Calculated properties

PBEsol+DMFT predicts that a (10-10) film of HfRhAs (about 11 Å thick (on the ordered crystal's own axes), with Ti for the outermost Hf) has a long-time d-shell moment in the paramagnet (maximum over sites) of 0.532 μ_B, a largest unscreened (instantaneous) d-shell local moment of 1.663 μ_B and a quasiparticle mass enhancement of 1.304.
WC gives the Cu$_{\mathrm{Pt}}$ defect in Ag1 Nb6 Pt1 (Pm-3) (site fraction 1/4) a N(E) within ~0.4 eV of E$_F$ of 1.062 states/eV per atom.
rVV10 gives Ca1 Pd2 Sb1 (Pnma) a N(E) within ~0.4 eV of E$_F$ of 0.335 states/eV per atom.
r2SCAN+SOC predicts that the (101) surface of Pt2Ag3 (I4/mmm) (8.3 Å film) has a work function Φ of 4.66 eV.
GGA-PBEsol predicts that Ir2 Si1 Zr1 (Cmcm) has an enthalpy of formation of -0.96 eV/atom.
GGA-PBEsol predicts that the Mn$_{\mathrm{Fe}}^{×}$ defect (site 2 of 5) in Fe8 Mn1 Pd1 Pt2 (Pm) (24-site supercell) (remark: not the ground state) has an avg. 1NN radial relaxation around the defect (+ outward, − inward) of 0.006 Å.
HLE17 gives the Mo$_{\mathrm{Ga}}$ defect in chalcopyrite copper gallium selenide (25% Mo doping) a total spin moment per cell of 1 μ_B and a maximum atom-resolved spin moment of 0.966 μ_B.
GGA-PBEsol gives In substituting for Sn in YRh2Sn (P63/mmc) (1 in 8) a N(E) within ~0.4 eV of E$_F$ of 0.752 states/eV per atom.
HSEsol gives the Co2 Ge4 Hf3(010) surface (C2/m) (thickness t = 6.0 Å) a N(E) within ~0.2 eV of E$_F$ of 0.279 states/eV per atom, a spin polarization near the Fermi level of 3.50 % and a maximum atom-resolved spin moment of 1.741 μ_B.
HSE06 hybrid DFT gives the Va$_{\mathrm{O}}^{×}$ defect (next to 2 Fe) in barium iron tantalate (Ba$_2$FeTaO$_6$) (P4/mmm) (30-site supercell) (remark: not the ground state) a N(E) within ~0.4 eV of E$_F$ of 0.056 states/eV per atom, a spin polarization near the Fermi level of -80.16 %, a total spin moment per cell of 13.03 μ_B and a maximum atom-resolved spin moment of 3.908 μ_B.
PBE0 predicts that Ge1 Mg2 O8 Zn4 (I4/mmm) has a calculated electronic band gap of 4.23 eV.
r2SCAN meta-GGA gives the Al5 Co2 Rh2 Ru1(010) surface (Cm) (thickness t = 6.2 Å) a surface energy per unit area of 2.40 J m⁻².
r2SCAN meta-GGA predicts that the Ba$_{\mathrm{Ti}}$ defect (6-fold site) in α-Ti$_3$C$_2$Si (site fraction 1/24) has a N(E) within ~0.4 eV of E$_F$ of 0.327 states/eV per atom.
B1WC gives ordered Hg$_{0.4}$Zn$_{0.6}$S$_{0.8}$Se$_{0.2}$ (I-4m2) a calculated widest band gap in the vicinity of the Fermi level of 1.466 eV and a calculated HOMO-LUMO gap of 1.466 eV.
r2SCAN meta-GGA gives ordered Mg$_{0.5}$Cd$_{0.5}$Te$_{0.5}$Se$_{0.5}$ (Cc) a m$_h$* (harmonic average over directions) of 0.398 m_0, a Voigt–Reuss–Hill shear modulus of 15.04 GPa, a Young's modulus (Voigt–Reuss–Hill average) of 40.50 GPa, a mixing energy relative to MgCdSe$_2$ and MgCdTe$_2$ in the I-42d structure of 9.001 meV per atom, a Poisson's ratio (Voigt–Reuss–Hill average) of 0.347 and a longitudinal sound velocity v$_l$ (polycrystalline) of 3.723 km s⁻¹.
vdW-DF3-opt2 gives Al5 Cu1 Ti1 (R3m) a N(E) within ~0.4 eV of E$_F$ of 0.582 states/eV per atom.